Computed values

the gas-phase dissociative ionization e⁻ + HNEt2 → NEt2 + H⁺ + 2 e⁻, parent molecule: diethylamine; r2SCAN-D4//ωB97X-D3(BJ); thermochemical reaction threshold ΔE(0 K) 17.31 eV
CH3F/Co(0001), clean surface, coverage 1.19 per nm², intact; r2SCAN+rVV10; shortest bond from adsorbate F to surface Co 2.35 Å; maximum change in C–F bond length upon adsorption 0.024 Å; maximum change in C–H bond length upon adsorption -0.003 Å
Sb:ZrO2 in the antipolar Pbca phase, 6.25 cation% Sb, with compensating V_O on 1.56% of O sites, stress-free, one quasi-random Zr30Sb2O63 cell; DFT (PBEsol) (remark: not checked against measurements); computed VBM–CBM gap (counting any defect levels) 2.05 eV
reaction Ni(EtCp)2* → Ni(cyclo[C(CHCH3)CHCHCHCH])(EtCp)* + H* on Al/Ni-terminated NiAl(110); harmonic transition-state theory on optB88-vdW//rev-vdW-DF2 (remark: the same calculation in rev-vdW-DF2 missed its lab check on barriers); log10 k_fwd (s⁻¹) at 200 °C 3.9; log10 k_fwd (s⁻¹) at 300 °C 5.4; log10 k_fwd (s⁻¹) at 400 °C 6.4; log10 of the reverse rate coefficient in s⁻¹ per surface site at 300 °C, for unit coverages of the reacting species 4.3; log10 of the reaction probability per gas-surface collision at 300 °C -4.0
a-InGaZnO (In:Ga:Zn = 1:1:4), O atom (bonded to 2 In and 2 Zn; 3.00 Å from the defect) at an O vacancy holding two H (charge +2; as one H on metal and a hydroxyl; the missing O was bonded to 1 In and 3 Zn; nearest metals Zn at 1.9 Å, Zn at 2.0 Å, Zn at 2.4 Å, In at 2.6 Å and Ga at 3.1 Å); r2SCAN meta-GGA (remark: such values missed their lab check; a learned potential made the glass); ¹⁷O QCC (C_Q) 3.41 MHz; quadrupolar asymmetry parameter ηQ 0.45
the gas-phase dissociative ionization e⁻ + Ir(SiH3)(CO)3 → Ir(CO)3 + SiH3⁺ + 2 e⁻; PBE0-D3(BJ)//ωB97X-D3(BJ) (remark: not checked against measurements); thermochemical reaction threshold ΔE(0 K) 11.30 eV
layered hexagonal (held flat) AlN with Ga on 83.3% of the cation sites, stress-free, one quasi-random Ga40Al8N48 cell; r2SCAN+rVV10; average effective coordination number of Ga 3.6; mean bond length around Ga 1.941 Å; average effective coordination number of Al 4.1; mean bond length around Al 1.932 Å; average effective coordination number of N 3.7; mean bond length around N 1.940 Å
alpha-Al2O3 in R-3c, rhombohedral, vacancy–carbon defect pair (Va_Al–C_Al), charge +2, spin 2, about C1 symmetry, nucleus: Al with 6 O at 1.89 to 1.94 Å, part of the defect, 3.69 Å from the atom with the most spin; DD-PBE0 on HSE06 geometries (remark: the ground state is unsure; the isotropic part lacks core polarization); a_iso(²⁷Al) -0.16 MHz; ²⁷Al anisotropic hyperfine constant b (A∥ = a + 2b) 0.20 MHz
low-density a-InGaZnO4 (ρ = 5.53 g/cm³), In atom (with a share of the trapped electrons; neighbours O at 2.06 and 2.14 Å; nearest metal Zn at 2.56 Å; 2.48 Å from the defect) at an O vacancy holding one H (charge -1; as H on metal; the missing O was bonded to 2 In and 1 Ga; nearest metals Ga at 2.0 Å, In at 2.6 Å, In at 2.9 Å, Ga at 2.9 Å and Zn at 3.3 Å); LAK ΔSCF on r2SCAN geometries (remark: not checked against measurements; a learned potential made the glass; metals trap two of the electrons, and in HSE06 such forms are almost never as stable as charge +1; without the cell's charged background, about 0.2 eV higher per unit of positive charge); In 3d XPS binding energy shift vs. the mean over In atoms in the defect-free film -0.25 eV
one H2 molecule on free-standing monolayer 1H-MoS2 with O in place of one S of the upper face; HSE06-D3(BJ) on r2SCAN+rVV10 geometries (remark: r2SCAN+rVV10 missed its lab check on the few such cases measured); adsorption energy (in its physisorption well on the upper side, negative if bound) -0.107 eV
α-quartz SiO2 in P3221, Cr on Si's site, in its lowest form at each charge; HSE06 hybrid DFT (remark: the supercell may bias an open shell's anisotropy; not checked against measurements); Fermi level above EV at which the stable charge state changes between 0 and -1, for a hydrostatic volume change of -1.5% 4.654 eV; Fermi level above EV at which the stable charge state changes between 0 and -1, for a hydrostatic volume change of +1.5% 4.584 eV; (0/-1) charge transition level above the VBM at -2% biaxial strain in the (001) plane 4.741 eV; (0/-1) charge transition level above the VBM at +2% biaxial strain in the (001) plane 4.475 eV; (0/-1) charge transition level above the VBM at -1% strain under uniaxial stress along [100], most favorable defect orientation 4.626 eV; (0/-1) charge transition level above the VBM at +1% strain under uniaxial stress along [100], most favorable defect orientation 4.562 eV
otherwise clean Si(001)-2×1, with one C atom just under the site, reaction SiH2Cl* → SiHCl* + H* (decomposition of an adsorbed fragment; the group's H moves to a surface Si atom that is three or more bonds from its site, and its Si atom bonds to a surface Si atom that is two bonds from its site) at the two atoms of one dimer (Si-SiH2Cl and Si-Cl), 2.36 nm² cell; RPBE//r2SCAN+rVV10 (remark: not checked against measurements; other bonds change too); reaction energy ΔE -1.09 eV
SiO2-on-silicon system with (110) substrate orientation, Si atom (bonded to 3 O at 1.62 to 1.64 Å and 1 Si at 2.41 Å; 1.2 Å from the defect's centre; 4.0 Å into the amorphous SiO2 from the interface) at an O vacancy (charge 0; 3.4 Å into the amorphous SiO2 from the interface) in a stack; PBEsol ΔSCF on HSE06 geometries (remark: atoms' shifts narrowly missed their lab check; one small model of the interface; the frozen core made Si's shifts 12% too large in test molecules); defect-induced shift in the Si 2p binding energy of the same atom -0.59 eV; contribution of initial-state effects to the silicon 2p XPS shift compared with the same atom without the defect -0.11 eV; final-state contribution to the Si 2p core-level shift relative to the same atom without the defect -0.48 eV
the reaction CH3CH2I* → CH2CH2I* + H* on Mo(110) precovered with 2.7 CH2CHCH2 per nm², 1.12 nm² cell; r2SCAN+rVV10//rev-vdW-DF2 (remark: the same calculation in rev-vdW-DF2 missed its lab check on clean surfaces' barriers; the barrier may be too high, as the path starts above the reactants' lowest state; any barrier to entering the layer is left out; the saddle is mainly another motion than the bond's breaking; further bonds break past the saddle); transition-state energy referenced to the vapor-phase reactant -0.82 eV
gaseous SbCl2I, name: dichloroiodoantimony; binary-encounter-Bethe (BEB) theory on Hartree-Fock orbitals with an ωB97M-V threshold (remark: not checked against measurements); electron-impact total ionization cross section (TICS) at 70 eV 15.1 Å²; electron-impact total ionization cross section (TICS) at 100 eV 14.1 Å²; electron-impact total ionization cross section (TICS) at 200 eV 10.5 Å²; electron-impact total ionization cross section (TICS) at 500 eV 5.82 Å²; electron-impact total ionization cross section (TICS) at 1000 eV 3.45 Å²
Ta in Im-3m, cubic, interstitial oxygen atom at the 1/2⟨111⟩ edge dislocation, Burgers vector 1/2⟨111⟩, line along ⟨112⟩, glide plane (110), one defect per 8.0 Å of line; RPBE on PBEsol geometries (remark: the same calculation in r2SCAN missed its lab check; may be wrong, to judge by measurements); dislocation binding energy Eb (Eb > 0 means attraction) 0.24 eV
(223) symmetric tilt boundary between bcc W grains with a Σ17 misorientation about [1-10]; r2SCAN meta-GGA (remark: this method missed its lab check); grain boundary energy 2.442 J m-2; excess volume per unit area 0.24 Å
amorphous ternary oxide containing gallium and zinc in a mole ratio of 1 to 5, O atom (bonded to 4 Zn; 3.98 Å from the defect) at interstitial H (charge +1; as a hydroxyl; nearest metals Zn at 2.6 Å, Zn at 2.7 Å, Zn at 2.8 Å, Zn at 3.0 Å and Zn at 3.0 Å); r2SCAN meta-GGA (remark: such values missed their lab check; a learned potential made the glass; includes a lasting rearrangement of the glass); ¹⁷O QCC (C_Q) 1.91 MHz; quadrupolar asymmetry parameter ηQ 0.33
aqueous equilibrium [Sc(NH3)(H2O)7]³⁺ ⇌ [Sc(NH3)(OH)(H2O)4]²⁺ + 2 H2O + H⁺; r2SCAN-D4/SMD//B3LYP-D4 with 12 explicit outer waters (remark: the same calculation in ωB97M-V/SMD missed its lab check; the method's mean absolute error on like measurements is 2.6 log units); −log₁₀ Ka (T = 25 °C) -0.2
NH2/NH-terminated amorphous Si3N4 (4.3 NH2/nm², 4.3 NH/nm²), reaction N-H* + AlMe3 → N-AlMe2* + CH4 (AlMe3 = trimethylaluminium), 1.16 nm² cell, gas at 10 Pa; transition-state theory on HSE06-D3(BJ)//r2SCAN+rVV10 (remark: not checked against measurements; its edge-sharing tetrahedra may be unusually reactive; one patch of a glass that a learned potential made; the slab has a lower form); Arrhenius desorption energy E_des of the gaseous product, T = 250 °C 0.10 eV; 250 °C desorption rate constant of the gaseous product, as log10(k/s⁻¹) 12.6
unsaturated bond on a Ge atom bonded to three other Ge atoms, close to the interface of GeO2 on Ge(001), 1.5 Å into the Ge from interface 2, total charge 0, reaction: Ge• + HF → Ge-F + H; RPBE (remark: one path at one site in one model; the released atom ends up bonded, not free; not checked against measurements); formation energy of the final state from the neutral dangling bond and gas-phase HF 1.30 eV; reaction energy referenced to isolated reactants, with the products fully separated 2.22 eV
aqueous [Cu(OH)3(H2O)], square planar, singlet; B3LYP-D4/C-PCM with no outer waters; highest harmonic frequency 3788 cm^-1
cubic TiSrO3, tungsten interstitial (W_i); r2SCAN with HSE06 band edges (remark: a lower state may be missing; spin-orbit coupling matters here, and is left out; less sure for a partly filled d or f shell; an unsure finite-size correction; the host's gap is unsure); (6+/5+) CTL above the VBM 2.02 eV; (6+/5+) CTL below the CBM 1.31 eV
Hf0.5Zr0.5O2:(Sc,Nb) in the polar Pca2₁ phase, on 12.5% and 12.5% of cation sites respectively, stress-free, one quasi-random Hf12Zr12Sc4Nb4O64 cell, uniform polarization reversal with oxygen crossing the cation planes, through Pbcm; DFT (PBEsol) (remark: the same calculation in r2SCAN+rVV10 missed its lab check; real films switch at far lower fields); intrinsic coercive field from the maximum slope of the switching path, forward 16.5 MV/cm; Ec,int from the path's maximum slope, backward direction 15.8 MV/cm